| Formula | Space group | Case | Functional | Remark | Result |
|---|---|---|---|---|---|
| H occupying a subsurface interstitial site under ferromagnetic Ni(111) | - | 5 H adatoms per cell (10.5 nm⁻²), the most weakly bound one moved to its preferred subsurface site no deeper than 2.15 Å while the rest remain adsorbed | BEEF-vdW on rescaled rev-vdW-DF2 geometries | the same calculation in rev-vdW-DF2 missed its lab check on pure metals | ΔE relative to on-surface H 0.56 eV |
| monoclinic HfO2 | P21/c, #14 | complex of La replacing Hf and Ta replacing Hf (La_Hf–Ta_Hf), charge -1, spin 1/2, about C1 symmetry, nucleus: Hf with 7 O at 2.06 to 2.26 Å, 3.41 Å from the atom with the most spin | hybrid DFT (HSE06) | - | integrated spin magnetization in the atom's Voronoi volume 0.009 electrons; atomic d spin population ρd (PAW sphere) 0.008 electrons |
| antiferrodistortive SrTiO3 | - | Pd replacing Ti (Pd_Ti), charge -2, spin 1, about Ci symmetry, nucleus: Ti with 6 O at 1.80 to 2.02 Å, 3.9 Å from the atom with the most spin, mean of 4 alike | hybrid DFT (HSE06) | hardly checked against measurements for such a metal; much of the isotropic part may be the PAW potential's error; some of the distortion may be the host's own; the orbital term is left out, and may be large | ⁴⁷Ti hyperfine matrix eigenvalue with the smallest absolute value -2.98 MHz; principal value of A(⁴⁷Ti) with the second-largest magnitude -3.07 MHz; ⁴⁷Ti principal hyperfine coupling constant (largest in magnitude) -4.88 MHz; core-polarization contribution to the ⁴⁷Ti isotropic hyperfine coupling 0.79 MHz |
| amorphous Si2N2O with 1.7 × 10¹⁴ NH2/cm², 3.4 × 10¹⁴ OH/cm² and 3.4 × 10¹⁴ NH/cm² | - | etch step (*N)(*O)2SiF + HF(g) → (*N)(*O)SiF2 + *OH (HF breaking the Si-O back bond, with a neighbouring group of the surface as the proton's relay), Si bound before reaction to one F (1.59 Å), two O (1.62 and 1.62 Å) and one N (1.70 Å), of which the 1.62 Å bond breaks, 1.18 nm² in-plane cell | transition-state theory on RPBE//r²SCAN+rVV10 | r2SCAN+rVV10 missed its lab check on barriers; its edge-sharing tetrahedra may be unusually reactive; one patch of a glass that a learned potential made; one site of one small amorphous model; the saddle may be that of another motion; the surface is metastable, as it has a lower form | decadic logarithm of the barrier-crossing frequency per vacant site in s⁻¹ from the gas at 1 Torr and 250 °C -12.3; decadic logarithm of the barrier-crossing frequency per vacant site in s⁻¹ from the gas at 1 Torr and 600 °C -6.2; log10 of the rate constant in s⁻¹ for passage from the adsorbed state through the TS at 25 °C -21.1; log10 of the rate constant in s⁻¹ for passage from the adsorbed state through the TS at 250 °C -6.4; log10 of the rate constant in s⁻¹ for passage from the adsorbed state through the TS at 600 °C 1.4 |
| intermediate in the gas-phase ligand metathesis TiHF3 + AlH3 → TiH2F2 + AlH2F | - | singlet, with both the reactant and the product bonds | PW6B95-D3(BJ)//ωB97X-D3(BJ) | not checked against measurements | enthalpy change from the free reactants at 298 K -113.9 kJ/mol |
| antiparallel (AP) GaSe-type GaTe bilayer, stacked AbbA CbbC from bottom to top | - | sites labeled bottom to top, uppercase for anions and lowercase for cations | r²SCAN+rVV10 | not checked against measurements | E_rel vs. AbbA BaaB stacking 1.42 meV per unit cell |
| third transition state for cleavage of the Ge-Si bond of GeH(OH)2-SiH3, a cluster model of SiGe, by OH⁻ in the presence of N(CH3)4⁺ in aqueous solution | - | 3 further explicit waters, etchant at 1 mol/L, its parts already together, associative path; at this point: H transfer | ωB97M-V/SMD//B3LYP-D4 | - | intrinsic atomic orbital (IAO) charge on the Ge center 1.45 e; IAO partial charge of the leaving silicon atom -0.03 e |
| product complex of the vapor-phase ligand redistribution TaF5 + In(CH3)3 → Ta(CH3)F4 + In(CH3)2F | - | 2S+1 = 1 | ωB97X-D3(BJ) | - | entropy relative to the separated reactants at 298 K and 1 bar -173.1 J/(mol K); additional inter-reactant F–In bond distance 2.23 angstrom; MBO of the extra F–In bond between the two reactants 0.25; q_Hirshfeld (first reactant fragment) -0.30 e |
| Ta | P42/mnm | interstitial B, most stable site, B next to 7 Ta | DFT (r2SCAN) | rough, from a coarse k-mesh | trace of the relaxation volume tensor 7.4 Å^3 |
| transition state for the gas-phase ligand-exchange reaction GeCl(CH3)3 + Al(CH3)3 → Ge(CH3)4 + Al(CH3)2Cl | - | singlet pathway | ωB97X-D3(BJ) | - | incipient Al–Cl bond distance 2.27 angstrom; forming-bond Al-Cl Mayer BO 0.66 |
| IrAl | Pm-3m, #221 | Au diffusion by exchange with a vacancy, Al-site substitutional–vacancy pair, vacancy also on the Al site | RPBE on r²SCAN geometries | not checked against measurements; may not be converged with the cell's size | Eb(solute–vacancy), with Eb > 0 for attraction -0.21 eV |
| N_O near the interface of the SiO2-capped polar faces of Al0.25Ga0.75N | - | depth 2.1 Å in a-SiO2 from interface 2 (N-face Al0.25Ga0.75N (000-1) against SiO2), site coordinated by 1 Ga and 1 Si | hybrid DFT (HSE06) | one site in one model; this method missed its lab check | vertical transition level relative to the valence band maximum of Al0.25Ga0.75N, q = +2 → +1 2.17 eV; relaxation energy after the vertical transition from charge +2 to +1 1.31 eV; vertical transition level relative to the valence band maximum of Al0.25Ga0.75N, q = +1 → +2 -0.02 eV; relaxation energy after the vertical transition from charge +1 to +2 0.87 eV; 1D configuration coordinate offset ΔQ, charge states +2/+1 2.6 amu^½ Å |
| monoclinic ZrO2 | - | complex of Cl replacing O and N replacing O (Cl_O–N_O), charge +3, spin 1/2, on the O site with 3 Zr at a mean 2.09 Å and the O site with 3 Zr at a mean 2.09 Å, about C1 symmetry, nucleus: Zr with 6 O at 2.07 to 2.34 Å and 1 N at 2.26 Å, 2.26 Å from the atom with the most spin | hybrid DFT (HSE06) | - | ⁹¹Zr quadrupole coupling constant CQ 30.1 MHz; η_EFG 0.76; integrated spin magnetization in the atom's Voronoi volume -0.004 electrons; Ns↑ − Ns↓ in the atom's PAW sphere -0.002 electrons; atomic d spin population ρd (PAW sphere) -0.005 electrons |
| uncovered (111) face of copper | - | C atom (bonded to 3 H and C; 6.6 Å above the adsorbate-free surface's top heavy atom) of intact adsorbed Si(OEt)4, adsorbed at a surface density of 0.67 × 10¹⁴ per cm² | r²SCAN ΔSCF on r²SCAN+rVV10 geometries | not checked against measurements; a charge-transfer final state, so the main line may lie higher | core-level C 1s binding-energy shift (relative to C bonded to 3 H and C in gaseous Si(OEt)4, after adding the adsorbate-free surface's work function) 0.97 eV; final-state (screening) part of the C 1s shift (relative to C bonded to 3 H and C in gaseous Si(OEt)4, after adding the adsorbate-free surface's work function) -0.78 eV |
| aqueous etching of the B–O linkage of the cluster BF2-OSi(OH)3, modelling borosilicate glass, by OH⁻ and N(CH3)4⁺ | - | with 3 extra water molecules treated explicitly, 1 mol L⁻¹ preassembled etchant, via an associative pathway | ωB97M-V/SMD//B3LYP-D4 | this method missed its lab check | in vacuo electronic energy contribution to the free energy of activation at 25 °C 219.8 kJ/mol; solvation part of ΔG_act (continuum model, T = 25 °C) -105.1 kJ/mol; ZPE part of the Gibbs barrier (25 °C) -17.8 kJ/mol; thermal correction to ΔH‡ at 25 °C (ZPE not included) -4.9 kJ/mol; -TΔS term in the Gibbs free energy barrier at 25 °C 9.9 kJ/mol |
| CdI2-type HfS2 | - | interstitial Au (Au_i) | G0W0@r²SCAN + r²SCAN+rVV10 relaxation energies | not converged with the cell's size; a lower state may be missing; spin-orbit coupling matters here, and is left out; less sure for a partly filled d or f shell; a charge may not be stable; not checked against measurements | E(+3/+2) - E_VBM 0.41 eV |
| an extra Cr atom in hydrogenated amorphous silicon nitride (SiN:H) with 20% H | - | charge 0, mean over cells' lowest sites | r²SCAN+rVV10 on r²SCAN geometries | not checked against measurements; the glass is a bond-switching model; the guest binds to a flaw of the glass in some cells | formation energy in the Cr-rich limit (bulk Cr reference) 0.65 eV; E_sol (ref. free Cr atom) -3.10 eV |
| InGaZnO4 | P2/m, #10 | Re replacing Ga (Re_Ga), Ga and Zn ordered in rows, charge +1, spin 3/2, about C1 symmetry, nucleus: Ga with 4 O at 1.88 to 1.92 Å, 3.18 Å from the atom with the most spin | hybrid DFT (HSE06) | - | e²qQ/h for ⁶⁹Ga -11.9 MHz; η_EFG 0.63; integrated spin magnetization in the atom's Voronoi volume 0.012 electrons; Ns↑ − Ns↓ in the atom's PAW sphere 0.008 electrons; site-projected net spin of p character (PAW sphere) 0.005 electrons |
| RuTi | Pm-3m, #221 | Cr replacing Ru (Cr_Ru), element-rich limits at μi = μi(pure element) or where a vacancy formation energy reaches zero, other compounds neglected | RPBE on r²SCAN geometries | not checked against measurements | heat of solution of bulk chromium at the Ru-rich limit 1.17 eV; heat of solution of bulk chromium at the Ti-rich limit -0.32 eV |
| CH3CH(CH3)OH* → CH3C(CH3)OH* + H* on Ru(0001) with 0.6 p-cymene molecules per nm² preadsorbed | - | 1.59 nm² cell, cymene: p-cymene | harmonic transition-state theory on r²SCAN+rVV10//rev-vdW-DF2 | the same calculation in rev-vdW-DF2 missed its lab check on clean surfaces' barriers; any barrier to entering the layer is left out; may be too fast, as any rise to the separated fragments isn't counted | log10(sr) at 300 °C, with sr the reactive sticking coefficient without blocking by the layer -1.8 |
| β-Si3N4(0001) surface terminated with 6.0 NH2 and 6.0 NH per nm² | - | loss peak (mostly the bend of NH bonded to two Si) in the infrared difference spectrum (after less before, reacting groups only, field normal to the surface, 20 cm-1 line width) of the step N-H* + MoF6 → N-MoF5* + HF, cell area 1.5 nm² | r²SCAN+rVV10 | not checked against measurements; other bonds also changed, which the equation doesn't show; the product may have lower forms | lost infrared intensity, normalised to one cell and quoted for a single line of matching height 30 km/mol |
| splitting of surface-bound MoCl5 into adsorbed MoCl4 and one chlorine adatom on the silicon-terminated (112) face of tetragonal MoSi2 precovered with 5.6 iodine atoms per square nanometer | - | surface cell area 1.24 nm² | rev-vdW-DF2 | this method missed its lab check on clean surfaces' barriers; the surface itself rearranges; the layer rearranges into a higher form than its reference, and a lower one may exist; the search may have missed a lower arrangement of the layer | ETS − EIS, with the adsorbed reactant as initial state 0.35 eV; reverse barrier referenced to the products adsorbed separately 0.46 eV |
| a-In-Ga-O (cation ratio In:Ga = 1:2) | - | O atom (neighbours Ga at 1.84 Å (which has 4 O), Ga at 1.90 Å (4 O), Ga at 1.93 Å (4 O); 3.87 Å from the defect) at an O vacancy (charge +2; the missing O was bonded to 2 In and 1 Ga; nearest metals Ga at 2.2 Å, In at 2.5 Å, Ga at 2.5 Å, In at 2.9 Å and In at 3.5 Å), 1 eV broadening applied, energy calibrant: measured ZnO peak | r²SCAN with a full core hole | not checked against measurements; a learned potential made the glass | maximum cross-section σ_max of the 1st of 2 O K-edge absorption peaks 1.46 Mb; peak absorption cross section at the oxygen K edge (2nd peak out of 2) 0.90 Mb |
| a-In-Ga-O (cation ratio In:Ga = 3:1) | - | O atom (bonded to 4 In; 2.89 Å from the defect) at interstitial H (charge -1; as H on metal; nearest metals In at 1.8 Å, In at 2.0 Å, Ga at 2.9 Å, In at 3.1 Å and In at 3.3 Å) | LAK on r²SCAN geometries | such values missed their lab check; a learned potential made the glass; usually not the lowest form at this charge; the sign means little, as η is near 1 | oxygen-17 quadrupolar coupling C_Q 1.43 MHz |